Within LDA, trigonal GaInNSb [P3m1, #156] (under biaxial strain of -1% in the (0001) plane) is found to have a density of states within about 0.2 eV of the Fermi level of 0.228 states/eV per atom.
trigonal ReMoS$_{2}$Se$_{2}$ [P3m1, #156] (under 3 GPa pressure) was studied in r²SCAN, where its density of states within about 0.2 eV of the Fermi level equals 0.424 states/eV per atom.
Within PBE, orthorhombic SnZr$_{4}$Hf$_{3}$ [Pmm2, #25] (+4.5% uniaxial deformation along [001], cell otherwise fixed) is found to have a density of states within about 0.2 eV of the Fermi level of 1.015 states/eV per atom, an energy relative to the unstrained cell of 20.47 meV/atom and a uniaxial stress, positive in tension of 6.080 GPa.
trigonal AlGa$_{3}$N$_{3}$P [P3m1, #156] (under biaxial strain of +0.75% in the (0001) plane) was studied in PBE, where its density of states within about 0.2 eV of the Fermi level equals 0.060 states/eV per atom, its energy relative to the unstrained cell equals 1.268 meV/atom and its mean in-plane stress, positive in tension equals 1.954 GPa.
Within PBE, RuNiGe2 [P4/mmm] (+1.8% shear strain between [110] and [001]) is found to have a density of states within about 0.2 eV of the Fermi level of 0.547 states/eV per atom, a mean Fermi velocity of 4.010 10⁵ m/s, an energy relative to the unstrained cell of 0.366 meV/atom and a shear stress of 0.520 GPa.
Within PBEsol, rhombohedral GeSiCSn [R3m, #160] (+2% uniaxial deformation along [0001], cell otherwise fixed) is found to have a density of states within about 0.2 eV of the Fermi level of 0.064 states/eV per atom, an energy relative to the unstrained cell of 4.809 meV/atom and a uniaxial stress, positive in tension of 4.176 GPa.
Within rev-vdW-DF2, hexagonal MoPtSe$_{2}$Te$_{2}$ [P$\bar{6}$m2, #187] is found to have a density of states within about 0.2 eV of the Fermi level of 0.376 states/eV per atom.
GdMg2 [Fd-3m] was studied in PBEsol, where its density of states within about 0.2 eV of the Fermi level equals 1.232 states/eV per atom and its largest spin moment on one atom equals 6.847 μB.
TaNbSi2 [R-3m] was studied in WC, where its density of states within about 0.2 eV of the Fermi level equals 0.642 states/eV per atom and its mean Fermi velocity equals 4.952 10⁵ m/s.
tetragonal RuHfSr$_{2}$O$_{6}$ [I4/m, #87] (under biaxial strain of +2% in the (100) plane) was studied in PBE, where its density of states within about 0.2 eV of the Fermi level equals 0.290 states/eV per atom, its spin polarisation near the Fermi level equals -99.17 %, its largest spin moment on one atom equals 1.403 μB, its energy relative to the unstrained cell equals 9.278 meV/atom and its mean in-plane stress, positive in tension equals 5.633 GPa.
Within LDA, NaHg2 [P6/mmm] is found to have a density of states within about 0.2 eV of the Fermi level of 0.317 states/eV per atom.
orthorhombic WNbO$_{4}$ [Cmmm, #65] was studied in PBEsol, where its density of states within about 0.2 eV of the Fermi level equals 0.483 states/eV per atom.
ordered Mo₀.₅W₀.₅PBr [P-6m2] was studied in rVV10, where its density of states within about 0.2 eV of the Fermi level equals 0.936 states/eV per atom.
Within PBE, trigonal CuMgSrAs$_{2}$ [P3m1, #156] is found to have a density of states within about 0.2 eV of the Fermi level of 0.482 states/eV per atom.
monoclinic Al$_{4}$Ni$_{2}$NbTa [Cm, #8] (under 7.5 GPa pressure) was studied in RPBE, where its density of states within about 0.2 eV of the Fermi level equals 0.778 states/eV per atom.
Within PBE, hexagonal WP (tungsten phosphide) [P$\bar{6}$m2, #187] is found to have a density of states within about 0.2 eV of the Fermi level of 0.395 states/eV per atom, a mean Fermi velocity of 6.648 10⁵ m/s, a shear modulus (Hill average) of 139.8 GPa, a Young's modulus (Hill average) of 350.5 GPa, an elastic constant C11 of 361.8 GPa and an elastic constant C12 of 132.2 GPa.
orthorhombic nickel germanide (uniaxial strain ε = -2.25% along [100]) was studied in PBE, where its density of states within about 0.2 eV of the Fermi level equals 0.334 states/eV per atom, its energy relative to the unstrained cell equals 3.367 meV/atom and its uniaxial stress, positive in tension equals -2.951 GPa.
tetragonal SnPbO$_{2}$Te [I4mm, #107] (lattice parameters set to PbSnO$_{2}$Se values) was studied in PBE+D3(BJ), where its density of states within about 0.2 eV of the Fermi level equals 0.362 states/eV per atom.
Within PBE, orthorhombic Al$_{2}$CoFe [Pmc2$_{1}$, #26] is found to have a density of states within about 0.2 eV of the Fermi level of 0.840 states/eV per atom, a spin polarisation near the Fermi level of -52.31 % and a largest spin moment on one atom of 1.972 μB.
hexagonal MoTiN$_{2}$ [P$\bar{6}$m2, #187] (under biaxial strain of -0.5% in the (0001) plane) was studied in TPSS, where its density of states within about 0.2 eV of the Fermi level equals 0.510 states/eV per atom.
trigonal Sn$_{2}$GeSi [P3m1, #156] (uniaxial strain ε = +1% along [0001]) was studied in PBE, where its density of states within about 0.2 eV of the Fermi level equals 0.259 states/eV per atom and its uniaxial stress, positive in tension equals 0.847 GPa.
Within PBEsol, trigonal WTaC$_{2}$ [P$\bar{3}$m1, #164] is found to have a density of states within about 0.2 eV of the Fermi level of 0.458 states/eV per atom and a mean Fermi velocity of 4.537 10⁵ m/s.
Within TPSS, ordered W₀.₅Mo₀.₅P₁.₅Sb₀.₅ [Cm] is found to have a density of states within about 0.2 eV of the Fermi level of 0.178 states/eV per atom.
Within LDA, cubic AuSiAs [F$\bar{4}$3m, #216] (lattice parameters set to NiSiAs values) (remark: doubtful) is found to have a density of states within about 0.2 eV of the Fermi level of 0.131 states/eV per atom.